## substitutional Pt at the Mo site 4.6 Å below the Si-terminated (10-11) surface of hexagonal MoSi2
r2SCAN+rVV10 on rescaled rev-vdW-DF2 geometries results
remark: the same calculation in rev-vdW-DF2 missed its lab check on pure metals
reaction energy ΔE for host + Pt(s) → Pt-substituted host + Mo(s): 1.33 eV

## α-cristobalite SiO2(101) with 4.9 single silanols per nm², reaction O-W(NtBu)2(NMe2)* + H2O + H2O → O-W(NtBu)2(OH)* + HNMe2 + H2O (co-reactant's ligand exchange; following O-H* + W(NtBu)2(NMe2)2 → O-W(NtBu)2(NMe2)* + HNMe2; the grafted W is bonded to one O of the surface), 1.63 nm² cell
r2SCAN+rVV10 results
saddle-point distance R(H···O) of the bond formed in the reaction: 1.45 Å
saddle-point distance R(H···N) of the bond formed in the reaction: 1.45 Å
saddle-point distance R(W···O) of the bond formed in the reaction: 2.18 Å
interatomic O-H distance at the TS for the shorter of two bonds that break: 1.05 Å
transition-state O-H bond length, longer of the two bonds broken: 1.10 Å
saddle-point distance R(W···N) of the bond broken in the reaction: 2.11 Å

## rutile titanium(IV) oxide, F_O–V_Ti center, charge -3, atom: O with 2 Ti at 1.81 to 1.82 Å, 2.0 Å from the defect
PBEsol ΔSCF on r2SCAN geometries results
remark: such values missed their lab check
ΔBE(O 1s) vs. defect-free bulk: -0.18 eV

## hydroxyl-terminated hexagonal La2O3(0001) with a surface OH density of 10.0 nm⁻², surface O atom (bonded to 2 H and 2 La; donating an H bond to O; 0.2 Å above the adsorbate-free surface's top heavy atom) beside reacted B2H6 (rearranged), adsorbate coverage of 0.83 per nm²
HSE06 ΔSCF on r2SCAN+rVV10 geometries results
remark: its lab check passed, but had no case like this; one of several forms of this termination; the surface is metastable, as it has a lower form; other products may be lower; a little less sure, as it converged slowly
binding energy Eb of the oxygen 1s level with respect to the vacuum level of the surface without adsorbates (calibrated to one measured line): 536.37 eV

## bare (111)-oriented iridium surface, ordered monolayer of the sulfonic acid C12H26O3S (R-SO3H → RSO3* + ½ H2, R = dodecyl)
BEEF-vdW on rev-vdW-DF2 geometries results
remark: this kind of calculation missed its lab check
SAM packing density with the lowest energy per adsorbate (3.93 vs 4.49 vs 5.24): 3.93 molecules/nm²

## vitreous As2Se3, one N2 molecule
transition-state theory on r2SCAN on r2SCAN+rVV10 geometries results
remark: not checked against measurements; a learned potential made the glass; uncertain by an order of magnitude or more; a real film may be far more permeable; in some cells one of the path's saddles is unconfirmed, so the barrier may be too low, or a lower path may be missing, or the top is approximate, as no saddle converged, or what the saddle joins is unconfirmed, or the barrier is only a lower bound for its path
lg P at 25 °C (permeability P in mol/(m·s·Pa), dilute permeant, median over 5 cells): -35.7
lg P at 200 °C (permeability P in mol/(m·s·Pa), dilute permeant, median over 5 cells): -27.8
lg P at 400 °C (permeability P in mol/(m·s·Pa), dilute permeant, median over 5 cells): -23.8

## aqueous conversion of [Pb(HSO4)(H2O)5]⁺ (roughly octahedral, singlet, ligand bound by 1 sulfuryl O, protonated at sulfuryl O) to [Pb(HSO4)(H2O)3]⁺ (seesaw, singlet, ligand bound by 1 sulfuryl O, protonated at sulfuryl O), balanced by liquid water; ligand, in any protonation state: sulfate
PBE0-D3(BJ)/SMD//B3LYP-D4 with no outer waters results
remark: not checked against measurements
standard Gibbs free energy change at 25 °C: -8.8 kJ/mol

## amorphous Ga-Zn oxide (Ga:Zn = 1:2), Zn atom (bonded to 3 O at 1.86 to 1.93 Å), defect-free, quenched sample 5
r2SCAN results
remark: such values missed their lab check; a learned potential made the glass
⁶⁷Zn C_Q: 56.6 MHz
asymmetry parameter η of the electric field gradient tensor: 0.17

## V_O near the interface of m-HfO2 (001) over amorphous SiO2, 0.8 Å into the monoclinic HfO2 from interface 2, total charge 0, reaction: among the atoms of the O vacancy + H2, a step that forms Hf-H
HSE06 results
remark: one path at one site in one model; a more direct path may be much lower; a doubtful saddle; no saddle lies above both ends; not checked against measurements
ETS − EFS: 1.67 eV

## a single Nb adatom on Pd(100)
RPBE results
remark: the same calculation in r2SCAN+rVV10 missed its lab check on barriers; the adatom is metastable, as it's lower once it enters or rearranges the surface; the program warned about an electronic state; the slab's magnetism may be an artefact
activation energy for adatom hopping along the easiest direction: 1.764 eV
activation barrier for atomic exchange between the adatom and the surface layer: 0.162 eV

## monoclinic hafnium(IV) oxide [No. 14], C_O–Ca_Hf center, charge 0, spin 1, on the O site with 3 Hf at a mean 2.08 Å, about C1 symmetry, nucleus: O with 4 Hf at 2.10 to 2.28 Å, 2.57 Å from the atom with the most spin
HSE06 results
¹⁷O isotropic hyperfine coupling constant: -13.3 MHz
electron–nuclear dipolar coupling constant T for ¹⁷O (A∥ = A_iso + 2T): -3.09 MHz
e²qQ/h for ¹⁷O: -1.10 MHz
ηQ: 0.43
Voronoi spin population of the atom: 0.044 electrons
l = 0 projected spin population in the atom's PAW sphere: 0.003 electrons

## S-doped 4H-SiC (P6₃mc, 3.0×10²¹ cm⁻³, 6.25% of Si sites substituted), r2SCAN cell dimensions of the dopant-free crystal, periodic neutral dopants, k site 4-fold coordinated by C, local point group m, spin-orbit effects excluded
LAK on r2SCAN geometries results
remark: not checked against measurements
energy shift on doping of the lowest component of the split conduction band minimum: -0.302 eV
spectral weight of the lowest level of the split conduction band edge: 23 %
energy shift on doping of the second-lowest component of the split conduction band minimum: -0.140 eV
spectral weight of the second-lowest level of the split conduction band edge: 19 %
3rd-lowest CBM sublevel shift (doped minus undoped): -0.085 eV
spectral weight of the third-lowest level into which the conduction band edge splits: 24 %